Formula & Functional & Pt-C distance in the transition state (breaking bond) [Å] & Magnitude of the transition state's imaginary frequency (rigid slab) [cm-1] & Net Bader charge on the adsorbate in the transition state [e] & Zero-point correction to the forward barrier [eV] \\
\hline
elementary step Pt(cyclo[C(CH2)CHCHCHCH])(CH3)3(ads) → Pt(CH3)3(ads) + cyclo[C(CH2)CHCHCHCH](ads) on the Pt(111) surface & rev-vdW-DF2 & 2.39 & 49 & 0.30 & -0.02 \\